| compound | space group | system | method | result |
|---|---|---|---|---|
| Al1 Co1 Ir1 Pt1(110) slab | P4mm, No. 99 | 7.8 Å thin film | DFT-HSE06 | magnetic moment 0.61 μB per atom |
| C1 N2 Nb2 V1 | P3m1, No. 156 | neutral interstitial N (N_i), 48 atoms per supercell, pure elements as reference | PET-OMat-S (machine-learned potential) | formation energy E_f 3.29 eV |
| Al3 Pt1 W2 | R-3m, No. 166 | - | revTPSS | mean density of states in a window of roughly ±0.4 eV centred on EF 0.399 states/eV per atom |
| La1 Mn1 O3 | Pnma, No. 62 | Ni-on-Mn substitution (Ni_Mn), sublattice concentration 1/8 | DFT-PBEsol | ΔE_sub 1.44 eV |